DFT results

LAK on r²SCAN geometries predicts that a Ga atom (neighbours O at 1.80, 1.82 and 1.90 Å; nearest metal Ga at 2.95 Å; 1.76 Å from the defect) with the most spin in its sphere at an O vacancy (charge +1; the missing O was bonded to 2 Ga and 1 Zn; nearest metals Ga at 1.8 Å, Ga at 1.8 Å, Zn at 2.2 Å, Ga at 3.2 Å and In at 3.4 Å) in a-InGaZnO4 at a low density of 5.24 g/cm³ (remark: a learned potential made the glass; this form is never the stable one in HSE06) has a s-projected atomic spin population (PAW sphere) of 0.044 electrons, an atomic p spin population (PAW sphere) of 0.063 electrons and an on-site d spin population (PAW sphere) of 0.015 electrons.

ωB97M-V with measured sublimation enthalpies and rev-vdW-DF2's formation energy of the solid predicts that the reaction NbF5(g) + 2 SiCl4(g) + 13/2 H2(g) → NbSi2(s) + 8 HCl(g) + 5 HF(g) (remark: this method missed its lab check) has an enthalpy change of the reaction at 298 K of 8.28 eV.